* oxygen vacancy occupied by one hydrogen atom in amorphous InGaZnO4 (quench rate 270 K/ps), averaged across sites: HSE06 (relaxed in HSE06) (remark: a learned potential made the glass; not checked against measurements; in r2SCAN it would probably ionise first at some sites) Ea,min of the single hop from H on metal to hydroxyl, q = +1 1.34 eV, smallest activation energy for an elementary H jump between metal cations, charge state +1 1.46 eV
* V_O containing one H in amorphous In_1Ga_3Zn_6O_x, average of 3 sites, each surrounded by 2 Ga + 2 Zn: hybrid DFT (HSE06) (remark: a learned potential made the glass; not checked against measurements) Ea,min of the single hop from H on metal to hydroxyl, q = +1 1.49 eV